CaPt2Al9 (P6/mmm), +2% biaxial strain in the (0001) plane | MACE-MPA-0 (machine-learned potential) | V/N 18.8 Å³ per atom